Simulation summary

crystal; space group; case; functional; remark; result
tetragonal MgHf4Zn5; P4/mmm, tetragonal; (110)-oriented surface, 4.6 Å film; r²SCAN; -; density of states within about 0.2 eV of the Fermi level 0.787 states/eV per atom
orthorhombic SrCaAuAl; Amm2, orthorhombic; (110)-oriented surface, 7.8 Å film; r²SCAN; -; density of states within about 0.2 eV of the Fermi level 0.639 states/eV per atom
orthorhombic Mn3Fe2Co; Cmm2, orthorhombic; (010)-oriented surface, 7.9 Å film; PBEsol; doubtful; "density of states within about 0.2 eV of the Fermi level 1.350 states/eV per atom; spin polarisation near the Fermi level 13.68 %; largest spin moment on one atom 3.070 μB"
PtCu4; I4/m; (001) surface, 7.4 Å film; r²SCAN; -; density of states within about 0.2 eV of the Fermi level 0.320 states/eV per atom
cubic TaPtCuZn; F-43m, cubic; (110)-oriented surface, 13.0 Å film; PBEsol; -; density of states within about 0.2 eV of the Fermi level 0.605 states/eV per atom
tetragonal MoO2; -; (101)-oriented surface, 10.4 Å film; r²SCAN; -; "density of states within about 0.2 eV of the Fermi level 0.188 states/eV per atom; spin polarisation near the Fermi level 100 %"
tetragonal TaCo4Ga3; I4/mmm, tetragonal; -; PBEsol+SOC; -; "density of states within about 0.2 eV of the Fermi level 0.405 states/eV per atom; largest spin moment on one atom 0.604 μB; largest orbital moment on one atom, in size 0.032 μB"
orthorhombic Zr3TaSi2; Fmm2, orthorhombic; (110)-oriented surface, 11.3 Å film; PBEsol; -; density of states within about 0.2 eV of the Fermi level 0.733 states/eV per atom
hexagonal RuIr3; P63/mmc, hexagonal; (10-10)-oriented surface, 9.4 Å film; r²SCAN; -; density of states within about 0.2 eV of the Fermi level 1.301 states/eV per atom
ThAu2Si2; I4/mmm; -; PBEsol; -; density of states within about 0.2 eV of the Fermi level 0.334 states/eV per atom
tetragonal Fe2PtAu; P4/mmm, tetragonal; (110)-oriented surface, 7.6 Å film; PBEsol; -; "density of states within about 0.2 eV of the Fermi level 0.851 states/eV per atom; spin polarisation near the Fermi level -53.38 %; largest spin moment on one atom 3.033 μB"
triclinic Ta8Nb5; P-1, triclinic; (100)-oriented surface, 10.5 Å film; HSE06; -; density of states within about 0.2 eV of the Fermi level 0.870 states/eV per atom
tetragonal Sr6Sb3O2; I4/mmm, tetragonal; (101)-oriented surface, 14.6 Å film; HSE06; -; density of states within about 0.2 eV of the Fermi level 0.520 states/eV per atom
tetragonal Ca4LaSe5; I4/mmm, tetragonal; (110)-oriented surface, 8.9 Å film; PBEsol; -; density of states within about 0.2 eV of the Fermi level 0.193 states/eV per atom
tetragonal La5Ag4Al; P4/mmm, tetragonal; -; PBEsol; -; "density of states within about 0.2 eV of the Fermi level 0.971 states/eV per atom; shear modulus (Hill average) 16.88 GPa; Young's modulus (Hill average) 46.13 GPa; elastic constant C11 67.91 GPa; elastic constant C12 50.74 GPa; elastic constant C13 52.81 GPa"
Au2Cu; I4/mmm; (001) surface, 5.7 Å film; r²SCAN; -; density of states within about 0.2 eV of the Fermi level 0.271 states/eV per atom